According to B2GP-PLYP-D3(BJ)//ωB97X-D3(BJ), dissociative electron attachment to gas-phase VCl3(NiPr2) yielding Cl⁻ and VCl2(NiPr2) (remark: not checked against measurements; spin-contaminated) has a 0 K thermochemical limit for the reaction of -0.82 eV.
At the ωB97M-V//ωB97X-D3(BJ) level, the gas-phase dissociative ionization e⁻ + TeCl(NiPr2) → Te(NiPr2)⁺ + Cl + 2 e⁻ (remark: not checked against measurements; a ground state's spin is unsure; spin-contaminated) shows a 0 K thermochemical limit for the reaction of 9.91 eV.
At the r2SCAN-D4//ωB97X-D3(BJ) level, the gas-phase dissociative ionization e⁻ + Sb(NEtMe)2(OH) → Sb(NEtMe)(OH) + NEtMe⁺ (rearranged) + 2 e⁻ (remark: not checked against measurements) shows a 0 K thermochemical limit for the reaction of 7.53 eV.
At the PBE0-D3(BJ)//ωB97X-D3(BJ) level, the gas-phase ion-pair formation e⁻ + CrO2H(NMe2) → CrO2(NMe2)⁺ + H⁻ + e⁻ (remark: not checked against measurements; the double hybrid and the other functionals disagree) shows a 0 K thermochemical limit for the reaction of 10.35 eV.